{"formula": "MgZnCoF6", "sg": "P-31c", "xc": "r2SCAN+U", "average net Bader charge per Mg atom [e]": 1.81, "average net Bader charge per Zn atom [e]": 1.52, "average net Bader charge per Co atom [e]": 1.54, "average net Bader charge per F atom [e]": -0.81}
{"formula": "Sc4ZnC2S", "sg": "P-6m2", "xc": "r2SCAN meta-GGA", "average net Bader charge per Sc atom [e]": 1.70, "average net Bader charge per Zn atom [e]": -0.99, "average net Bader charge per C atom [e]": -2.21, "average net Bader charge per S atom [e]": -1.39}
{"formula": "hexagonal CsZn3F9", "sg": "P6/mmm", "xc": "r2SCAN meta-GGA", "average net Bader charge per Cs atom [e]": 0.94, "average net Bader charge per Zn atom [e]": 1.71, "average net Bader charge per F atom [e]": -0.68}
{"formula": "triclinic Au8SnSb6", "sg": "P-1", "xc": "r2SCAN meta-GGA", "average net Bader charge per Au atom [e]": -0.42, "average net Bader charge per Sn atom [e]": 0.74, "average net Bader charge per Sb atom [e]": 0.43}
{"formula": "tetragonal CaRhGeSi2", "sg": "I4mm", "xc": "r2SCAN meta-GGA", "average net Bader charge per Ca atom [e]": 1.40, "average net Bader charge per Rh atom [e]": -1.53, "average net Bader charge per Ge atom [e]": -0.57, "average net Bader charge per Si atom [e]": 0.35}
{"formula": "tetragonal HfZr2Ru5Si2", "sg": "P4/mbm", "xc": "r2SCAN meta-GGA", "average net Bader charge per Hf atom [e]": 1.59, "average net Bader charge per Zr atom [e]": 1.75, "average net Bader charge per Ru atom [e]": -1.27, "average net Bader charge per Si atom [e]": 0.65}
{"formula": "monoclinic CaAl2SiO6", "sg": "Cc", "xc": "r2SCAN meta-GGA", "average net Bader charge per Ca atom [e]": 1.62, "average net Bader charge per Al atom [e]": 2.58, "average net Bader charge per Si atom [e]": 3.33, "average net Bader charge per O atom [e]": -1.68}
{"formula": "rhombohedral Ce3N4", "sg": "R-3m", "xc": "r2SCAN meta-GGA", "average net Bader charge per Ce atom [e]": 2.02, "average net Bader charge per N atom [e]": -1.51}
{"formula": "monoclinic La5V2O12", "sg": "C2", "xc": "r2SCAN+U", "average net Bader charge per La atom [e]": 2.16, "average net Bader charge per V atom [e]": 2.25, "average net Bader charge per O atom [e]": -1.27}
{"formula": "monoclinic BaMn2FeSi2O9", "sg": "C2", "xc": "r2SCAN+U", "average net Bader charge per Ba atom [e]": 1.66, "average net Bader charge per Mn atom [e]": 1.70, "average net Bader charge per Fe atom [e]": 1.92, "average net Bader charge per Si atom [e]": 3.32, "average net Bader charge per O atom [e]": -1.51}
{"formula": "rhombohedral Tl3U3NpS8", "sg": "R-3m", "xc": "r2SCAN+rVV10", "average net Bader charge per Tl atom [e]": 0.61, "average net Bader charge per U atom [e]": 1.97, "average net Bader charge per Np atom [e]": 1.88, "average net Bader charge per S atom [e]": -1.20}
{"formula": "CaPt3In6", "sg": "P21/m", "xc": "r2SCAN meta-GGA", "average net Bader charge per Ca atom [e]": 1.40, "average net Bader charge per Pt atom [e]": -1.39, "average net Bader charge per In atom [e]": 0.46}